{"formula": "GaMg2AgTe4", "sg": "I-42m", "xc": "phonons at Γ and the response to a field (r²SCAN)", "AMSET input static dielectric constant ε_0": 9.0, "effective polar phonon energy [meV]": 28}
{"formula": "Ga2Ag2TeS3", "sg": "C2", "case": "temperature: 600, bands: hse06, carriers: holes, doping: 19", "xc": "phonons at Γ and the response to a field (r²SCAN)", "AMSET input static dielectric constant ε_0": 10.1, "effective polar phonon energy [meV]": 31}
{"formula": "ScVO8S2", "sg": "P21/c", "xc": "phonons at Γ and the response to a field (r²SCAN)", "AMSET input static dielectric constant ε_0": 8.5, "effective polar phonon energy [meV]": 67}
{"formula": "In2Ge2O7", "sg": "Fd-3m", "xc": "phonons at Γ and the response to a field (r²SCAN)", "AMSET input static dielectric constant ε_0": 19.8, "effective polar phonon energy [meV]": 59}
{"formula": "AsSe2", "sg": "P21", "case": "temperature: 600, bands: hse06, carriers: holes, doping: 19", "xc": "phonons at Γ and the response to a field (r²SCAN+rVV10)", "AMSET input static dielectric constant ε_0": 14.2, "effective polar phonon energy [meV]": 16}
{"formula": "stannite CdCu2SiTe4", "xc": "phonons at Γ and the response to a field (r²SCAN+rVV10)", "AMSET input static dielectric constant ε_0": 12.5, "effective polar phonon energy [meV]": 20}
{"formula": "ZnMgTeSe", "sg": "R3m", "xc": "phonons at Γ and the response to a field (r²SCAN)", "AMSET input static dielectric constant ε_0": 8.5, "effective polar phonon energy [meV]": 32}
{"formula": "CdMgTe2", "sg": "I-42d", "case": "temperature: 600, bands: hse06, carriers: electrons, doping: 19", "xc": "phonons at Γ and the response to a field (r²SCAN)", "AMSET input static dielectric constant ε_0": 8.8, "effective polar phonon energy [meV]": 23}
{"formula": "GaLa2N3", "sg": "C2/c", "xc": "phonons at Γ and the response to a field (r²SCAN+rVV10)", "AMSET input static dielectric constant ε_0": 35.9, "effective polar phonon energy [meV]": 56}
{"formula": "Li3Sb", "sg": "P63/mmc", "xc": "phonons at Γ and the response to a field (r²SCAN+rVV10)", "AMSET input static dielectric constant ε_0": 11.3, "effective polar phonon energy [meV]": 36}
{"formula": "In2ZnGeN4", "sg": "Pmn21", "case": "temperature: 600, bands: hse06, carriers: electrons, doping: 19", "xc": "phonons at Γ and the response to a field (r²SCAN)", "AMSET input static dielectric constant ε_0": 11.9, "effective polar phonon energy [meV]": 72}
{"formula": "PdBiSbO6", "sg": "P312", "xc": "phonons at Γ and the response to a field (r²SCAN)", "AMSET input static dielectric constant ε_0": 23.4, "effective polar phonon energy [meV]": 40}
{"formula": "InAgBa2O4", "sg": "P4/mmm", "xc": "phonons at Γ and the response to a field (r²SCAN)", "AMSET input static dielectric constant ε_0": 19.6, "effective polar phonon energy [meV]": 38}
{"formula": "Mg3ZnO4", "sg": "Pm-3m", "xc": "phonons at Γ and the response to a field (r²SCAN+rVV10)", "AMSET input static dielectric constant ε_0": 12.0, "effective polar phonon energy [meV]": 81}
{"formula": "AgLaOS", "sg": "P4/nmm", "case": "temperature: 900, bands: hse06, carriers: holes, doping: 19", "xc": "phonons at Γ and the response to a field (r²SCAN)", "AMSET input static dielectric constant ε_0": 26.4, "effective polar phonon energy [meV]": 37}
{"formula": "SiTeS", "sg": "P-1", "case": "temperature: 600, bands: hse06, carriers: holes, doping: 19", "xc": "phonons at Γ and the response to a field (r²SCAN)", "AMSET input static dielectric constant ε_0": 6.0, "effective polar phonon energy [meV]": 55}
{"formula": "MgHgSeS", "sg": "P3m1", "case": "temperature: 900, carriers: holes, doping: 19", "xc": "phonons at Γ and the response to a field (r²SCAN+rVV10)", "AMSET input static dielectric constant ε_0": 12.0, "effective polar phonon energy [meV]": 22}
{"formula": "SrY2O4", "sg": "Pnma", "xc": "phonons at Γ and the response to a field (r²SCAN)", "AMSET input static dielectric constant ε_0": 18.7, "effective polar phonon energy [meV]": 62}
{"formula": "MgCu2GeTe4", "sg": "I-42m", "case": "temperature: 600, carriers: holes, doping: 19", "xc": "phonons at Γ and the response to a field (r²SCAN+rVV10)", "AMSET input static dielectric constant ε_0": 13.9, "effective polar phonon energy [meV]": 28}
{"formula": "CdSe", "sg": "P3221", "xc": "phonons at Γ and the response to a field (r²SCAN+rVV10)", "AMSET input static dielectric constant ε_0": 39.3, "effective polar phonon energy [meV]": 12}
{"formula": "SnHfS3", "sg": "Pnma", "xc": "phonons at Γ and the response to a field (r²SCAN+rVV10)", "AMSET input static dielectric constant ε_0": 20.6, "effective polar phonon energy [meV]": 26}
{"formula": "Ge2SiSe6", "sg": "C2/c", "xc": "phonons at Γ and the response to a field (r²SCAN+rVV10)", "AMSET input static dielectric constant ε_0": 9.7, "effective polar phonon energy [meV]": 25}
{"formula": "MoSc2O6", "sg": "P42/mnm", "xc": "phonons at Γ and the response to a field (r²SCAN+U)", "AMSET input static dielectric constant ε_0": 48.8, "effective polar phonon energy [meV]": 79}
{"formula": "ZnSiAsP", "sg": "I212121", "xc": "phonons at Γ and the response to a field (r²SCAN)", "AMSET input static dielectric constant ε_0": 11.9, "effective polar phonon energy [meV]": 42}